First-principles data

compound & symmetry & system & functional & calculated bandgap energy [eV] \\
\hline
RhNi$_{3}$Se$_{8}$ & P-3m1, no. 164 & 2D sheet, 2 layers thick & optB86b-vdW & 0.0 \\